Computed values

Cu2 Sb1 Sn1 (Amm2) was studied in PET-OMat-S (machine-learned potential), where its volume equals 18.8 Å³ per atom.
Within MACE-MPA-0 (machine-learned potential), Nb2 O12 Y5 (C2/m) is found to have a bulk modulus of 149 GPa.